First-principles data

At the r2SCAN+rVV10 level, a (0 0 1)-oriented BeTe4Zn3 surface (space group No. 121) (terminated by half a layer of Zn over 2 Te) shows a surface LUMO depth below the bulk conduction band minimum of 0.32 eV and an isotropic part of the surface stress tensor (positive for tension) of -0.2 N/m. According to r²SCAN, a neutral O vacancy in BaBi2Ta2O9 (space group I4/mmm) (site 4d at 0 0.5 0.25, O-rich) (remark: Another defect let the crystal relax to a form that is 12 meV per atom lower, so the crystal is unstable at 0 K, and these numbers are for the undistorted form) has a defect formation energy of 4.32 eV. According to r²SCAN, a (01-12)-oriented C4CaO12Zn3 surface (space group No. 155) (terminated by O over O, ZnC, O and O) has a surface relaxation Δz of the outer O atoms (relative to the slab center, outward positive) of -0.01 angstrom. At the HSE06 level, a (0 1 0)-oriented InO4Ta surface (space group No. 30) (terminated by O over O, from the bulk band edges) shows an ionization potential (IP) of 9.95 eV.